Calculated properties

Formula & Symmetry & Case & Theory & Result \\
\hline
La₃Bi₆SbAs₂ & C2/m & +0.5% biaxial strain in the (010) plane & r2SCAN meta-GGA & density of states within about 0.4 eV of the Fermi level 0.552 states/eV per atom; energy relative to the unstrained cell 0.519 meV/atom; mean in-plane stress, positive in tension 0.555 GPa \\
TaNb₃Au₆ & Amm2 & - & HSE06 hybrid DFT & density of states within about 0.4 eV of the Fermi level 0.548 states/eV per atom; energy of mixing from Nb2Au3 and Ta2Au3 in the I4/mmm structure -2.878 meV/atom \\
AlBiO2 & C2/m & - & DFT-LDA & density of states within about 0.4 eV of the Fermi level 0.140 states/eV per atom \\
PdPtIn2 & Immm & - & DFT-LDA & density of states within about 0.4 eV of the Fermi level 0.353 states/eV per atom \\
Ca2Os2Ge2C & C2/m & - & DFT-LDA & density of states within about 0.4 eV of the Fermi level 0.361 states/eV per atom \\
Al₂InP₃ & P6₃22 & -3.6% biaxial strain in the (10-10) plane, other dimensions held & TM & density of states within about 0.4 eV of the Fermi level 0.250 states/eV per atom; energy relative to the unstrained cell 37.46 meV/atom; mean in-plane stress, positive in tension -10.47 GPa \\
dititanium carbide (Ti₂C) & P3̄m1 & - & r2SCAN+SOC & density of states within about 0.4 eV of the Fermi level 0.777 states/eV per atom \\
La₃Zn₃Si₂Ge & R32 & - & OFR2 & density of states within about 0.4 eV of the Fermi level 0.624 states/eV per atom; energy of mixing from LaZnSi and LaZnGe in the P-6m2 structure -0.660 meV/atom \\
Ag₄Cu₃AuSb₄ & I4̄2m & - & TPSS & density of states within about 0.4 eV of the Fermi level 0.315 states/eV per atom \\
Ti₂CB & P3̄m1 & - & WC & density of states within about 0.4 eV of the Fermi level 0.378 states/eV per atom \\
Ba₃Sc₂ZrO₉ & P3̄m1 & - & HSE06 hybrid DFT & density of states within about 0.4 eV of the Fermi level 0.591 states/eV per atom \\
Mg₂NiAl₃ & P6₃/mmc & - & GGA-PBEsol & density of states within about 0.4 eV of the Fermi level 0.330 states/eV per atom; shear modulus (Hill average) 50.25 GPa; Young's modulus (Hill average) 126.3 GPa; elastic constant C11 149.6 GPa; elastic constant C12 59.37 GPa; elastic constant C13 44.91 GPa \\
ZrTi₄Mn & P1̄ & - & r2SCAN meta-GGA & density of states within about 0.4 eV of the Fermi level 0.881 states/eV per atom \\
L12 CrPd₃ & Pm3̄m & - & PBEsol+SOC & density of states within about 0.4 eV of the Fermi level 1.194 states/eV per atom; largest spin moment on one atom 3.065 μB; largest orbital moment on one atom, in size 0.017 μB \\
Pd₄Al₃ & Immm & - & MGGAC & density of states within about 0.4 eV of the Fermi level 0.357 states/eV per atom \\
AgZn₅ & P6̄2m & - & HISS & density of states within about 0.4 eV of the Fermi level 0.139 states/eV per atom \\